Ru3Ir2Co5 [P3m1] by SevenNet-0 (machine-learned potential) -> c$_{44}$ 28.36 GPa, ν$_H$ 0.417
Cu$_7$Nb$_6$ [No. 166] by PET-MAD-S 1.6 (machine-learned potential) -> c$_{44}$ 62.11 GPa, ν$_H$ 0.316, polycrystalline longitudinal sound velocity 5.348 km/s, polycrystalline transverse sound velocity 2.776 km/s, Debye temperature Θ$_D$ from the average sound velocity 379.6 K
Ni$_2$Ba$_3$O$_6$ [No. 139] by MACE-MPA-0 (machine-learned potential) -> c$_{44}$ 42.58 GPa, ν$_H$ 0.287, polycrystalline longitudinal sound velocity 4.915 km/s, polycrystalline transverse sound velocity 2.685 km/s, Debye temperature Θ$_D$ from the average sound velocity 354.2 K
Co2Ni3Si10 [I4/mmm] by PET-OMat-S (machine-learned potential) -> c$_{44}$ 62.02 GPa, ν$_H$ 0.354
InHf$_4$MgN$_2$ [No. 187] by PET-OMat-S (machine-learned potential) -> c$_{44}$ 56.25 GPa, ν$_H$ 0.260, polycrystalline longitudinal sound velocity 4.428 km/s, polycrystalline transverse sound velocity 2.523 km/s, Debye temperature Θ$_D$ from the average sound velocity 323.7 K
CoFeLa$_2$O$_6$ [No. 148] by PET-OMat-S+D3(BJ) (machine-learned potential) -> c$_{44}$ 84.54 GPa, ν$_H$ 0.284, polycrystalline longitudinal sound velocity 6.273 km/s, polycrystalline transverse sound velocity 3.446 km/s, Debye temperature Θ$_D$ from the average sound velocity 506.0 K
Sb$_3$AsAg$_4$Se$_8$ [No. 166] by PET-OMat-S (machine-learned potential) -> c$_{44}$ 16.87 GPa, maximum phonon frequency at Γ (simulation cell) 168.4 cm-1, energy relative to the composition-weighted average of SbAgSe$_2$ and AsAgSe$_2$ in their R$\bar{3}$m forms 5.437 meV/atom, ν$_H$ 0.355, polycrystalline longitudinal sound velocity 3.527 km/s, polycrystalline transverse sound velocity 1.673 km/s
AgMn$_2$Hf$_3$ [No. 123] by PET-OMat-S (machine-learned potential) -> c$_{44}$ 39.93 GPa, ν$_H$ 0.338, polycrystalline longitudinal sound velocity 3.922 km/s, polycrystalline transverse sound velocity 1.938 km/s, Debye temperature Θ$_D$ from the average sound velocity 250.8 K
Al$_3$Pt$_4$Sc [No. 166] by MACE-MPA-0 (machine-learned potential) -> c$_{44}$ 32.89 GPa, ν$_H$ 0.389, polycrystalline longitudinal sound velocity 4.056 km/s, polycrystalline transverse sound velocity 1.726 km/s, Debye temperature Θ$_D$ from the average sound velocity 231.8 K
Cu$_4$NiPtCo$_2$ [No. 156] by MACE-MPA-0 (machine-learned potential) -> c$_{44}$ 44.15 GPa, ν$_H$ 0.333, polycrystalline longitudinal sound velocity 4.784 km/s, polycrystalline transverse sound velocity 2.396 km/s, Debye temperature Θ$_D$ from the average sound velocity 346.9 K
Cr4AgZnS8 [F-43m] by PBEsol -> c$_{44}$ 34.20 GPa, largest local magnetic moment (spin contribution) 2.633 μ_B, ν$_H$ 0.362
Tl$_2$LaRbBr$_6$ [No. 146] by SevenNet-l3i5 (machine-learned potential) -> c$_{44}$ 4.77 GPa, ν$_H$ 0.390
RuPdF$_6$ [No. 148] by PBEsol -> c$_{44}$ 37.97 GPa, largest local magnetic moment (spin contribution) 1.047 μ_B, ν$_H$ 0.246, polycrystalline longitudinal sound velocity 3.566 km/s, polycrystalline transverse sound velocity 2.070 km/s, Debye temperature Θ$_D$ from the average sound velocity 292.3 K
CuRh$_3$Fe$_2$ [No. 164] by MACE-MPA-0 (machine-learned potential) -> c$_{44}$ 54.64 GPa, ν$_H$ 0.352, polycrystalline longitudinal sound velocity 5.274 km/s, polycrystalline transverse sound velocity 2.519 km/s, Debye temperature Θ$_D$ from the average sound velocity 354.4 K
MgCa$_4$ [No. 114] by SevenNet-l3i5 (machine-learned potential) -> c$_{44}$ 10.82 GPa, ν$_H$ 0.233, polycrystalline longitudinal sound velocity 4.416 km/s, polycrystalline transverse sound velocity 2.607 km/s, Debye temperature Θ$_D$ from the average sound velocity 251.8 K
TaSrNO$_2$ [No. 108] by MACE-MPA-0+D3(BJ) (machine-learned potential) -> c$_{44}$ 105.5 GPa, maximum phonon frequency at Γ (simulation cell) 926.6 cm-1, ν$_H$ 0.240, polycrystalline longitudinal sound velocity 6.228 km/s, polycrystalline transverse sound velocity 3.642 km/s, Debye temperature Θ$_D$ from the average sound velocity 508.0 K
Bi$_2$CaSr$_4$O$_2$ [No. 123] by SevenNet-0 (machine-learned potential) -> c$_{44}$ 18.14 GPa, maximum phonon frequency at Γ (simulation cell) 347.9 cm-1, energy relative to the composition-weighted average of Sr$_5$Bi$_2$O$_2$ and Ca$_5$Bi$_2$O$_2$ in their P4/mmm forms -12.83 meV/atom, ν$_H$ 0.309, polycrystalline longitudinal sound velocity 3.373 km/s, polycrystalline transverse sound velocity 1.773 km/s
Cd$_6$MgSeTe$_6$ [No. 160] by PET-OMat-S (machine-learned potential) -> c$_{44}$ 11.72 GPa, ν$_H$ 0.333
Cu$_3$CoSc$_4$ [No. 123] by SevenNet-l3i5 (machine-learned potential) -> c$_{44}$ 26.74 GPa, ν$_H$ 0.364, polycrystalline longitudinal sound velocity 5.245 km/s, polycrystalline transverse sound velocity 2.424 km/s, Debye temperature Θ$_D$ from the average sound velocity 317.5 K
AlCd$_2$AgS$_4$ [No. 121] by PET-OMat-S (machine-learned potential) -> c$_{44}$ 25.91 GPa, maximum phonon frequency at Γ (simulation cell) 407.2 cm-1, ν$_H$ 0.356, polycrystalline longitudinal sound velocity 4.367 km/s, polycrystalline transverse sound velocity 2.063 km/s, Debye temperature Θ$_D$ from the average sound velocity 240.2 K
HgAsP [No. 160] by PBEsol -> c$_{44}$ 4.00 GPa, ν$_H$ 0.292
Mg2HgZnTe4 [P3m1] by PET-MAD-S 1.6 (machine-learned potential) -> c$_{44}$ 9.33 GPa, ν$_H$ 0.357, polycrystalline longitudinal sound velocity 3.216 km/s, polycrystalline transverse sound velocity 1.518 km/s, Debye temperature Θ$_D$ from the average sound velocity 158.7 K
Ga$_3$In$_2$Sb$_5$ [No. 119] by PET-MAD-S 1.6 (machine-learned potential) -> c$_{44}$ 33.08 GPa, ν$_H$ 0.262, empirically estimated Vickers hardness 3.861 GPa, polycrystalline longitudinal sound velocity 3.778 km/s, polycrystalline transverse sound velocity 2.145 km/s, Debye temperature Θ$_D$ from the average sound velocity 225.3 K
Be₂CuGaS₄ [I4̄2m, tetragonal] by r2SCAN -> c$_{44}$ 67.19 GPa, ν$_H$ 0.270, polycrystalline longitudinal sound velocity 6.785 km/s, polycrystalline transverse sound velocity 3.811 km/s, Debye temperature Θ$_D$ from the average sound velocity 495.1 K
Fe3Co2Ni [P4mm] by MEAM (force field) -> c$_{44}$ 90.57 GPa, ν$_H$ 0.345, polycrystalline longitudinal sound velocity 5.851 km/s, polycrystalline transverse sound velocity 2.847 km/s, Debye temperature Θ$_D$ from the average sound velocity 422.6 K
Ga$_2$CuHf$_2$ [No. 127] by PET-OMAD-S (machine-learned potential) -> c$_{44}$ 103.8 GPa, ν$_H$ 0.224, polycrystalline longitudinal sound velocity 4.540 km/s, polycrystalline transverse sound velocity 2.707 km/s, Debye temperature Θ$_D$ from the average sound velocity 348.5 K
InHf$_5$ [No. 189] by MACE-MPA-0 (machine-learned potential) -> c$_{44}$ 51.50 GPa, ν$_H$ 0.326, polycrystalline longitudinal sound velocity 3.711 km/s, polycrystalline transverse sound velocity 1.887 km/s, Debye temperature Θ$_D$ from the average sound velocity 224.5 K
NbScC$_2$ [No. 194] by PET-MAD-S 1.6 (machine-learned potential) -> c$_{44}$ 107.1 GPa, ν$_H$ 0.270, polycrystalline longitudinal sound velocity 7.987 km/s, polycrystalline transverse sound velocity 4.484 km/s, Debye temperature Θ$_D$ from the average sound velocity 651.6 K
Al$_5$Ni$_2$TaTi$_2$ [No. 127] by EAM (force field) (remark: doubtful: it relaxed to a cell whose proportions differ from the given one's by over 8%) -> c$_{44}$ 28.81 GPa, ν$_H$ 0.378, polycrystalline longitudinal sound velocity 4.685 km/s, polycrystalline transverse sound velocity 2.075 km/s, Debye temperature Θ$_D$ from the average sound velocity 276.0 K
InSc$_2$N$_3$ [No. 139] by HSE06 -> c$_{44}$ 157.8 GPa, ν$_H$ 0.223, polycrystalline longitudinal sound velocity 8.234 km/s, polycrystalline transverse sound velocity 4.915 km/s, Debye temperature Θ$_D$ from the average sound velocity 712.8 K
Cu$_3$Ag [No. 129] by EAM (force field) -> c$_{44}$ 67.35 GPa, ν$_H$ 0.351, polycrystalline longitudinal sound velocity 4.626 km/s, polycrystalline transverse sound velocity 2.218 km/s, Debye temperature Θ$_D$ from the average sound velocity 314.4 K
PtCo$_2$Fe [No. 99] by PET-OMat-S (machine-learned potential) -> c$_{44}$ 100.5 GPa, ν$_H$ 0.321, polycrystalline longitudinal sound velocity 4.773 km/s, polycrystalline transverse sound velocity 2.450 km/s, Debye temperature Θ$_D$ from the average sound velocity 352.5 K